DFT results

Compound; Symmetry; System; Theory; Remark; Result
Cd3SeTe2; P3m1, trigonal; neutral selenium vacancy, 24-atom supercell, referenced to the pure elements; revPBE; doubtful: it includes the strain energy of another functional's geometry; defect formation energy 2.29 eV
ordered In0.5Ga0.5Te; Pm, monoclinic; nanosheet, 2 monolayers; PBE+D3(BJ); -; mean electron mass 0.26 electron masses